At the r²SCAN level, a configurationally random alloy of Au0.25Fe0.75 (space group Im-3m) shows a formation energy of 0.09 eV per atom.
At the r2SCAN+U level, a configurationally random alloy of YV0.25Mn0.75O3 (space group Pnma) shows a formation energy of -3.10 eV per atom.
At the r²SCAN level, a random alloy of Ti3Si0.5As0.5 (space group P42/n) shows a formation energy of -0.64 eV per atom.
According to r²SCAN, a configurationally random alloy of Pd4S0.5Se0.5 (space group P-421c) has a formation energy of -0.19 eV per atom.
At the r²SCAN level, a configurationally random alloy of YMg0.733Au0.267 (space group Pm-3m) shows a formation energy of -0.32 eV per atom.
At the r²SCAN level, a random alloy of In0.25Sc0.75TaO4 (space group P2/c) shows a formation energy of -3.27 eV per atom.
According to r²SCAN, FeTi4S8 (space group C2/m) has a formation energy of -1.43 eV per atom.
At the r²SCAN level, a random alloy of TaTiGaC (space group P63/mmc) shows a formation energy of -0.76 eV per atom.